{"compound": "CeBN2", "space_group": "P-1, triclinic", "system": "neutral nitrogen vacancy (V_N)", "method": "r²SCAN", "net moment change per monovacancy (ΔM_vac) [μ_B]": 0.67}
{"compound": "Ni2MgO4", "space_group": "P4_122, tetragonal", "method": "r2SCAN+U", "mean atomic volume [Å^3/atom]": 9.9}
{"compound": "Ba2P", "space_group": "R-3m, rhombohedral", "system": "(0001)-oriented surface", "method": "r²SCAN", "vacuum work function [eV]": 2.74}
{"compound": "In3Sc4CaBa2O2", "space_group": "I4/mmm, tetragonal", "method": "r²SCAN", "mean atomic volume [Å^3/atom]": 24.4}
{"compound": "Cu3AsTe3Se", "space_group": "R3m, rhombohedral", "method": "r²SCAN", "modulus of rigidity (G) [GPa]": 18, "elastic modulus [GPa]": 49}
{"compound": "PtLu2Ge6", "space_group": "Cmce, orthorhombic", "method": "r²SCAN", "volumetric mass density [g/cm³]": 9.44, "energy relative to competing phases [meV/atom]": 21, "energy of cohesion [eV atom⁻¹]": 4.75, "DOS at the Fermi level [per eV per atom]": 0.17}
{"compound": "Sc3C2", "space_group": "P3m1, trigonal", "method": "r²SCAN", "maximum atomic magnetic moment μ_max [μ_B]": 0.08}
{"compound": "Cu3Ni2Zr", "space_group": "Imm2, orthorhombic", "method": "r²SCAN", "heat of formation [eV atom⁻¹]": -0.23}